DFT results

DD-PBE0 on HSE06 geometries run on gallium nitride, Li-on-Ga substitution complexed with a Ge-on-Ga substitution, charge 0, spin 1/2, about Cs symmetry, nucleus: Ga with 4 N at 1.94 to 1.96 Å, 4.36 Å from the atom with the most spin, mean of 2 alike (remark: the isotropic part lacks core polarization) finished: ⁶⁹Ga isotropic hyperfine coupling = -6.54 MHz, axial hyperfine coupling constant b of ⁶⁹Ga (with A∥ = a + 2b) = 0.89 MHz
DD-PBE0 on HSE06 geometries run on monoclinic gallium oxide, Ti-on-Ga substitution complexed with a Li-on-Ga substitution, charge 0, spin 1/2, on the Ga site with 4 O at a mean 1.84 Å and the Ga site with 6 O at a mean 2.00 Å, about C1 symmetry, nucleus: Ga with 4 O at 1.82 to 1.86 Å, 3.3 Å from the atom with the most spin (remark: the isotropic part lacks core polarization) finished: ⁶⁹Ga isotropic hyperfine coupling = -15.3 MHz, axial hyperfine coupling constant b of ⁶⁹Ga (with A∥ = a + 2b) = 0.47 MHz